Sn3Si2Ge4C3 [Cm] | DFT-r2SCAN | calculated E_g 0.00 eV
TiNiSi4 [R-3m], uniaxially strained by -1.5% along [11-20] | DFT (LDA) | calculated E_g 0.00 eV